Relaxed structures from a DFT study of In on P's site near the interface of Al2O3 on In-terminated InP(001)

They can include metastable forms and reference structures, such as a clean host or a free molecule. Learned potentials proposed many of the starting structures, and made any amorphous part.

A periodic cell (Al116H4In113O196P95, charge -2), relaxed in HSE06:
524
Lattice="11.8136 11.8136 0 -11.8136 11.8136 0 0.3338 0.4991 31.6408" pbc="T T T"
In -5.378 17.548 0.013
O -3.953 10.799 0.101
O 7.866 10.819 0.101
In 0.511 11.931 0.087
In -11.307 11.955 0.07
In -2.833 3.065 0.166
In 2.735 3.342 0.222
In -0.329 6.305 0.167
In -2.836 14.89 0.169
In 2.75 15.125 0.244
In -0.333 18.147 0.187
In -5.743 11.839 0.431
In 6.068 11.837 0.439
In -2.911 9.195 0.901
In 8.923 9.234 0.921
In -8.88 9.102 0.977
In 2.933 9.087 0.985
P 4.48 4.775 1.515
P 4.55 16.554 1.523
P -1.527 4.653 1.707
P -4.41 13.584 1.691
P 7.41 13.587 1.702
P -1.524 16.473 1.703
P 1.543 1.728 1.811
P 1.352 7.418 1.839
P -4.511 7.467 1.778
P 7.323 7.487 1.773
P -1.182 10.729 1.827
P 10.632 10.82 1.829
P 1.533 13.521 1.819
P 1.365 19.248 1.84
P -7.269 10.637 2.039
P 4.541 10.631 2.042
In -5.961 15.099 3.098
In 0.01 3.198 3.196
In 3.058 6.084 3.221
In -2.837 12.094 3.171
In 8.961 12.127 3.214
In 0.003 15.01 3.212
In 5.893 15.081 3.151
In 3.099 17.883 3.175
In -2.97 6.093 3.269
In 0.045 9.112 3.321
In -2.966 17.905 3.285
In 0.036 20.972 3.283
In -5.84 8.989 3.373
In 5.977 8.989 3.371
In 2.967 12.146 3.389
In -8.846 12.155 3.382
P 1.605 16.452 4.616
P -4.439 4.641 4.747
P 1.543 4.628 4.692
P -1.457 7.587 4.724
P -4.319 10.571 4.675
P 7.504 10.572 4.687
P -7.28 13.596 4.731
P -1.479 13.552 4.703
P 4.531 13.598 4.746
P -4.501 16.437 4.673
P -1.439 19.455 4.656
P -1.446 1.778 4.756
P -7.398 7.59 4.774
P 4.419 7.585 4.782
P -10.262 10.573 4.785
P 1.538 10.568 4.794
In 0.126 17.976 6.096
In 0.028 0.245 6.203
In -2.936 3.205 6.236
In 3.016 3.195 6.22
In -5.888 6.131 6.232
In 0.073 6.133 6.174
In 5.967 6.128 6.228
In -2.894 9.106 6.207
In 8.925 9.063 6.205
In -5.835 12.027 6.175
In 5.994 12.041 6.164
In 0.019 12.103 6.195
In -3.004 14.991 6.184
In 2.972 15.01 6.218
In -8.799 9.122 6.28
In 3.002 9.108 6.263
P 1.527 1.713 7.683
P -1.421 4.68 7.679
P 4.476 4.665 7.708
P -4.392 7.632 7.678
P 1.514 7.612 7.7
P 7.382 7.673 7.693
P -7.307 10.594 7.695
P -1.429 10.585 7.682
P 4.508 10.593 7.68
P 10.384 10.566 7.683
P -4.427 13.469 7.691
P 1.564 13.483 7.699
P 7.429 13.513 7.704
In -1.417 16.5 7.668
P 4.454 16.477 7.707
P 1.546 19.461 7.68
In -2.899 6.165 9.146
In 0.048 3.189 9.156
In 3.01 6.144 9.167
In -5.859 9.103 9.176
In 0.037 9.11 9.157
In 5.94 9.118 9.165
In 3.021 12.037 9.152
In 8.914 12.03 9.168
In -8.806 12.053 9.166
In -2.893 12.069 9.17
In -5.832 15.008 9.168
In 0.084 14.957 9.212
In 5.94 15.001 9.163
In -2.929 18.033 9.204
In 2.965 17.953 9.167
In 0.032 20.883 9.159
P -1.417 1.704 10.645
P -4.375 4.683 10.623
P 1.506 4.688 10.64
P -4.37 10.566 10.649
P 1.508 10.581 10.643
P -7.342 13.544 10.642
P 4.488 19.41 10.641
P 1.5 22.398 10.631
P -1.423 7.62 10.65
P 4.489 7.604 10.656
P 7.435 10.57 10.661
P -1.399 13.462 10.708
P 4.473 13.533 10.653
P -4.419 16.521 10.679
P 1.556 16.482 10.7
P -1.437 19.495 10.722
In -2.887 3.215 12.084
In 2.985 3.208 12.092
In 0.044 6.148 12.145
In -2.912 9.081 12.119
In 2.961 9.062 12.064
In -5.832 12.082 12.092
In 5.982 12.083 12.101
In -2.883 15.032 12.059
In 3.02 15.033 12.129
In 0.046 17.963 12.126
In 5.981 17.963 12.135
In 2.962 20.879 12.055
In 5.953 6.137 12.174
In 8.912 9.122 12.164
In 0.032 12.005 12.191
In 11.857 12.041 12.15
P -7.354 10.549 13.471
P 4.46 10.547 13.479
P 1.495 1.78 13.594
P -1.421 4.65 13.627
P 4.448 4.649 13.616
P -4.323 7.584 13.647
P 1.51 7.638 13.636
P -4.355 13.583 13.562
P 1.508 13.582 13.598
P 7.461 13.585 13.575
P -1.42 16.464 13.619
P 4.515 16.473 13.618
P 1.517 19.458 13.629
P 7.481 7.596 13.656
P -1.474 10.519 13.655
P 10.349 10.595 13.658
In -8.785 12.059 14.906
In 3.031 12.056 14.916
In -5.839 9.169 14.955
In 5.975 9.171 14.967
In 3 17.935 15.037
In 2.979 6.113 15.061
In -0.051 9.017 15.135
In -2.916 12.104 15.052
In 8.906 12.13 15.085
In -5.873 14.985 15.06
In 0.023 15.011 15.144
In 5.961 14.993 15.087
In -0.041 20.856 15.109
In 0.023 3.2 15.163
In -2.863 6.076 15.166
In -2.86 17.892 15.151
P 4.597 7.583 16.442
P 1.402 10.74 16.384
P 4.601 19.401 16.44
P 1.405 22.565 16.384
P -4.554 10.768 16.465
P 7.263 10.775 16.473
P -7.179 13.286 16.452
P 4.644 13.284 16.457
P 1.542 4.696 16.608
P -1.423 13.469 16.633
P -4.39 16.393 16.628
P 1.558 16.507 16.583
P 10.395 13.489 16.664
P 7.437 16.396 16.653
P -1.324 19.269 16.727
P -1.332 7.441 16.751
In 2.952 9.106 17.444
In 2.954 20.926 17.439
In -3.021 9.112 17.524
In 8.799 9.113 17.524
In 3.035 14.745 17.648
In -8.781 14.745 17.652
In -5.508 6.434 17.96
In 6.311 6.428 17.955
In -2.998 14.789 18.143
In 0.304 0.45 18.17
In 0.297 12.266 18.157
In 8.827 14.806 18.179
O 1.481 7.937 18.371
In -5.784 12.155 18.448
In 0.462 17.973 18.437
O 1.487 19.753 18.366
In 0.444 6.162 18.46
In 6.036 12.159 18.454
O -4.531 8.102 18.598
O 7.285 8.1 18.593
O 1.495 2.028 18.785
O 1.491 13.842 18.776
O -4.065 13.209 19.143
O 7.754 13.215 19.152
O -7.406 15.115 19.162
O 4.405 15.115 19.163
H -2.238 4.044 19.327
O -9.131 10.119 19.31
O 2.685 10.118 19.311
H -2.24 15.834 19.292
O -3.198 10.216 19.351
O 8.617 10.214 19.353
O 3.343 5.966 19.681
Al 1.308 8.989 19.75
O 3.34 17.781 19.68
Al 1.307 20.799 19.749
O -6.188 10.24 19.818
O 5.627 10.238 19.819
O -7.506 12.476 19.761
O 4.31 12.475 19.763
O 0.661 4.587 19.915
Al -4.689 9.284 19.916
Al 7.127 9.28 19.913
O 0.657 16.401 19.9
Al 4.563 4.804 20.004
O -0.392 9.34 20.014
Al 4.56 16.617 20.006
O -5.778 17.623 19.958
O 6.032 17.624 19.961
O -0.392 21.155 20.012
O -0.312 11.786 20.076
O 11.5 11.787 20.085
Al 1.091 2.912 20.241
Al 1.09 14.727 20.233
Al -1.732 10.64 20.321
Al 10.083 10.64 20.324
Al -7.847 10.827 20.324
Al 3.969 10.826 20.324
O -0.127 6.929 20.628
O -0.122 18.747 20.622
Al -7.465 14.029 20.744
Al 4.345 14.029 20.745
O -0.434 2.455 21.01
Al -3.885 13.222 20.952
Al 7.927 13.221 20.96
O -0.431 14.269 21.011
O 2.236 8.306 21.105
O -5.596 13.98 21.126
O 6.215 13.98 21.13
O 2.238 20.121 21.105
O 2.562 2.916 21.233
Al 3.043 6.782 21.15
O 2.558 14.731 21.229
Al 3.04 18.595 21.151
O 9.491 12.248 21.336
O -2.32 12.25 21.329
Al 0.394 5.482 21.399
O -4.692 8.214 21.379
O 7.126 8.211 21.378
Al 0.392 17.295 21.386
Al -5.656 6.697 21.531
Al 6.161 6.695 21.529
Al -0.874 8.326 21.502
Al -0.872 20.138 21.5
O -2.278 9.525 21.598
O -7.097 15.811 21.591
O 4.711 15.81 21.593
O -2.275 21.337 21.601
O -3.315 14.858 21.697
O 8.495 14.858 21.703
Al -0.472 12.593 21.781
Al 11.337 12.597 21.792
O -8.661 10.632 21.987
O 3.152 10.632 21.986
Al -1.592 3.24 22.134
O 2.061 5.629 22.139
O 4.501 6.886 22.136
O -4.542 11.949 22.138
O 7.267 11.948 22.142
Al -1.59 15.052 22.136
Al -5.155 15.47 22.124
Al 6.654 15.472 22.128
O 2.056 17.438 22.134
O 4.497 18.698 22.138
O -7.571 12.966 22.343
O 4.237 12.967 22.345
O -0.94 4.873 22.407
O -0.938 16.687 22.399
O -10.609 12.7 22.547
O 1.203 12.701 22.547
O -4.935 17.236 22.547
O 6.873 17.238 22.549
Al 3.022 4.058 22.591
O -1.988 7.374 22.632
Al 2.128 9.24 22.623
Al 3.017 15.872 22.591
O -1.983 19.185 22.634
Al 2.128 21.053 22.625
Al -3.379 8.553 22.672
O 0.311 9.034 22.686
Al -3.376 20.363 22.673
O 0.311 20.847 22.685
Al -5.896 12.871 22.808
Al 5.912 12.871 22.81
Al -2.895 11.508 23.002
Al 8.915 11.504 23.006
Al -8.994 12.119 22.993
Al 2.816 12.116 22.996
O -0.999 11.445 23.189
O 10.812 11.443 23.199
O -0.884 2.282 23.448
O -0.883 14.106 23.457
O -5.354 14.472 23.569
O 6.453 14.471 23.573
Al -1.623 6.011 23.653
Al -1.616 17.82 23.651
O 1.566 3.704 23.764
O 2.854 8.088 23.781
O -3.31 9.969 23.845
O 8.503 9.964 23.847
O 1.568 15.517 23.769
O 2.851 19.898 23.783
O 4.102 4.732 23.871
O 4.099 16.545 23.873
Al 0.985 2.019 23.953
Al 3.778 6.545 23.971
O -4.248 7.697 24.019
Al -0.076 10.209 23.972
Al 0.981 13.833 23.954
Al 3.778 18.358 23.976
O -4.244 19.505 24.02
Al -0.078 22.018 23.975
Al -4.65 6.011 24.248
O 1.753 10.316 24.227
O -3.03 12.908 24.156
O 8.778 12.907 24.156
Al -4.636 17.817 24.244
O 1.751 22.126 24.231
O -2.944 5.19 24.449
O -2.936 16.997 24.449
O -9.07 13.023 24.541
O 2.742 13.019 24.545
O -0.146 6.343 24.594
O -5.708 12.233 24.581
O 6.1 12.23 24.582
O -0.145 18.151 24.601
Al -4.532 13.535 24.792
Al 7.275 13.531 24.794
Al 1.133 5.088 24.861
O 5.271 6.833 24.859
Al 1.136 16.899 24.87
O 5.274 18.652 24.857
Al 10.231 13.45 25.107
Al -1.583 13.456 25.115
Al 2.364 8.956 25.242
Al 2.362 20.767 25.245
Al 8.136 8.947 25.284
Al -3.678 8.952 25.281
O 0.203 1.421 25.414
O 2.566 5.939 25.377
O -0.853 9.562 25.409
O 0.202 13.23 25.416
Al 4.981 16.348 25.389
Al -6.828 16.362 25.388
O -5.088 16.566 25.415
O 6.72 16.563 25.412
O 2.568 17.753 25.385
O -0.854 21.367 25.411
O -5.49 9.566 25.584
O 6.323 9.562 25.581
O -2.403 7.585 25.746
O -2.405 19.394 25.756
Al -3.361 4.125 25.899
Al -0.489 7.759 25.869
Al -3.356 15.942 25.91
Al -0.49 19.566 25.877
O -1.659 3.32 25.974
Al 5.374 8.159 26.049
O -1.654 15.138 25.989
Al -6.44 8.162 26.052
Al -5.769 11.242 26.06
Al 6.041 11.237 26.059
Al -8.166 13.205 26.062
Al 3.645 13.197 26.065
O -7.253 14.775 26.127
O 4.56 14.765 26.13
O -4.032 14.305 26.231
O 7.775 14.303 26.232
O 0.995 4.277 26.445
O 1.208 8.306 26.371
O 3.694 8.741 26.354
O 1.208 20.116 26.376
O 3.693 20.556 26.355
O -2.125 12.28 26.5
O 9.689 12.276 26.494
O 1 16.088 26.454
O -7.279 11.818 26.738
O 4.531 11.809 26.74
O -3.255 9.722 26.88
O 8.557 9.721 26.882
Al -1.578 10.519 26.882
Al 10.235 10.516 26.881
Al 0.713 0.975 26.999
O 4.461 5.322 27.004
Al 0.712 12.788 27.003
O 4.463 17.128 27.006
Al 2.58 5.082 27.134
Al 2.581 16.894 27.146
Al -0.444 3.59 27.237
O -0.752 6.537 27.197
Al -2.516 6.643 27.228
O -5.28 7.448 27.235
O 6.53 7.453 27.241
O 0.217 11.172 27.238
O -0.751 18.347 27.209
Al -2.515 18.458 27.243
O 0.217 22.985 27.233
O -9.461 13.249 27.305
O 2.353 13.245 27.309
Al -0.438 15.404 27.252
O -3.204 5.051 27.433
O -4.913 12.089 27.406
O 6.898 12.086 27.404
O -3.209 16.868 27.444
Al -3.427 13.109 27.599
Al 8.386 13.102 27.591
Al 2.567 8.082 27.741
Al 2.566 19.894 27.744
Al -7.04 15.459 27.888
Al 4.776 15.451 27.891
O -0.314 1.996 28.039
O -0.313 13.806 28.046
O 1.898 6.422 28.097
O 1.895 18.236 28.11
Al -4.176 8.861 28.24
Al 7.634 8.865 28.244
Al 5.524 6.328 28.264
Al 5.529 18.135 28.259
O 3.035 3.792 28.356
O -1.025 9.429 28.412
O 3.04 15.602 28.363
O -1.025 21.245 28.413
O 4.126 7.543 28.529
Al -6.455 12.177 28.533
Al 5.357 12.165 28.535
O 4.13 19.353 28.525
Al 0.247 6.134 28.556
O -2.994 7.476 28.647
O -5.744 9.674 28.611
O 6.065 9.683 28.613
O -6.961 13.891 28.619
O 4.853 13.882 28.619
O -5.695 16.444 28.637
O 6.129 16.436 28.634
Al 0.244 17.946 28.574
O -3.308 14.503 28.745
O 8.528 14.496 28.736
O -2.996 19.296 28.657
O -0.172 4.433 28.81
O 1.977 9.525 28.84
Al 0.386 10.368 28.771
O -0.16 16.241 28.826
O 1.976 21.342 28.84
Al 0.385 22.186 28.769
Al -8.78 13.741 28.938
Al 3.035 13.734 28.943
Al -3.97 16.078 28.92
Al 7.857 16.069 28.907
O 9.185 12.14 29.044
O -2.625 12.148 29.053
O 3.665 11.94 29.328
O -8.15 11.95 29.323
Al -1.163 13.037 29.432
Al 10.639 13.042 29.419
Al -6.662 8.549 29.555
Al 5.15 8.553 29.556
Al -1.824 8.399 29.663
O -3.353 9.551 29.732
O 8.454 9.555 29.737
Al -1.826 20.226 29.673
O -0.341 7.123 29.804
O -0.365 18.926 29.821
O -5.723 7.086 29.923
O 6.09 7.092 29.925
O -0.036 11.706 29.901
O -0.039 23.531 29.89
Al -8.81 10.507 29.954
Al 3.004 10.498 29.959
Al -3.796 11.209 29.986
Al 8.016 11.214 29.989
O -5.393 12.028 30.016
O 6.42 12.033 30.021
O 1.696 2.15 30.124
O 1.701 13.95 30.13
Al 0.537 3.495 30.17
Al 0.55 15.303 30.19
O -3.702 4.828 30.609
O -3.727 16.652 30.625
O -0.94 2.501 30.714
O -7.665 9.373 30.691
O 4.149 9.366 30.7
O -0.936 14.311 30.723
H -7.601 14.836 30.832
H 4.229 14.818 30.843
O 1.25 4.743 31.181
O 1.281 16.541 31.198
O -1.491 8.409 31.416
O 2.102 10.827 31.418
O -9.709 10.85 31.412
O -1.454 20.287 31.419
In -5.032 6.204 31.636
